First-principles data

The reaction Mo(CO)6 → Mo(CO)5* + CO at a full inhibitor layer of 2,2,6,6-tetramethyl-3,5-heptanedione (enol) (bound by Hthd + OH* → C11H19O2* + H2O; 1.4 per nm²) on amorphous SiO2 with 4.1×10¹⁴ OH/cm² (supercell area 1.45 nm², p_gas = 10 Pa) was studied in transition-state theory on HSE06-D3(BJ)//r2SCAN+rVV10 (remark: not checked against measurements; an unconfirmed saddle; one patch of a glass that a learned potential made; the reference layer relaxed to a lower form; the slab has a lower form; with estimated vibrations), where its Arrhenius activation energy of the reaction from the adsorbed state (250 °C) equals 1.84 eV, its log10 of the rate constant of the reaction from the adsorbed state in s⁻¹ (250 °C) equals -5.6, its log10 of the reverse rate constant in s⁻¹ (250 °C) equals 6.9 and its log10 of the reaction probability per collision (250 °C) equals -17.4.